Calculations on the etch step (*Si)(*SiH)2SiH + HF(g) → (*Si)(*SiH)2SiF + H2(g) (HF replacing H) on H/Si(110) at a coverage of one H on every top-layer Si atom (1.25 nm² surface cell) with HSE06-D3(BJ)//r2SCAN+rVV10 (remark: not checked against measurements) yield an E_ads of the reactant (negative if bound) of -0.12 eV, an E(separated products) − E(separated reactants) of -0.83 eV, a reaction energy from separated reactants to adsorbed products of -0.87 eV and an energy required to desorb the volatile reaction product of 0.04 eV. Calculations on the etch step (*O)3ZrF + HF(g) → (*O)2ZrF2···*OH (HF adding across the Zr-O back bond; Zr in place of the reacting Si atom) on α-cristobalite SiO2(101) with 4.9 single silanols per nm² (1.63 nm² cell) with HSE06-D3(BJ)//r2SCAN+rVV10 with a ωB97M-V cluster correction (remark: not checked against measurements; a lower adsorbed state, with the proton already passed, may exist) yield an E_ads of the reactant (negative if bound) of -0.86 eV.